Simulation summary

formula & case & method & remark & solute segregation energy, referenced to a substitutional site in bulk Rh (negative values favour segregation) [eV] \\
\hline
Cu at the Σ3 (112)[1-10] symmetric tilt grain boundary in fcc Rh & substituting for Rh 1.4 Å from the boundary plane, one solute atom per 0.71 nm² & r²SCAN & this method missed its lab check & -0.15 \\